Task: estimate the transition-state theory on rev-vdW-DF2//r2SCAN+rVV10 (no better than guessing on published processes) result for the initial uptake of tricarbonyl(trimethylenemethane)ruthenium after the inhibitor ethanol (100 Pa; a full layer wherever it stays) on OH-terminated Cu₂O(100) (5.6 bridging groups per nm², a model for native Cu oxide) relative to OH-terminated amorphous SiO₂ (4.1 groups per nm²) (p_precursor = 10 Pa) (remark: this method missed its lab check on sticking probabilities; first steps on ideal surfaces, not a film's selectivity; one patch of a glass that a learned potential made; the reference surface relaxed to a lower form; the slab has a lower form; this approach missed its lab check on selectivity; uptake on oxidised Cu may be too low).
Answer: log10 of the uptake rate on oxidised Cu over that on SiO2 (150 °C) -42.5